DFT results

zinc-blende gallium(III) phosphide, (Te_P + V_Ga) complex, charge -1, spin 1/2, about Cs symmetry, nucleus: P with 3 Ga at 2.31 to 2.33 Å, 3.73 Å from the atom with the most spin, mean of 2 alike; DD-PBE0 on HSE06 geometries; N↑ − N↓ in the atom's Voronoi cell 0.041 electrons
monoclinic HfO2 (P21/c), Mg on Hf's site next to Sc on Hf's site, charge 0, spin 1/2, about C1 symmetry, nucleus: Mg with 7 O at 2.00 to 2.44 Å, part of the defect, 2.44 Å from the atom with the most spin; DD-PBE0 on HSE06 geometries; N↑ − N↓ in the atom's Voronoi cell 0.002 electrons
zircon-type ZrSiO4, point defect F_O, charge 0, spin 1/2, about Cs symmetry, nucleus: F with 1 Si at 1.65 Å and 1 Zr at 2.28 Å, part of the defect, 2.83 Å from the atom with the most spin; HSE06 (remark: this charge is never the stable one); N↑ − N↓ in the atom's Voronoi cell 0.058 electrons; spin-up minus spin-down s occupation in the atom's PAW sphere 0.005 electrons; p-orbital spin population in the atom's PAW sphere 0.009 electrons
beta-trisilicon tetranitride, point defect Ir_i, charge +1, spin 1, about S6 symmetry, nucleus: Ir with 6 N at 2.46 Å and 6 Si at 2.81 Å, part of the defect and with the most spin; PBEsol on HSE06 geometries; N↑ − N↓ in the atom's Voronoi cell 1.444 electrons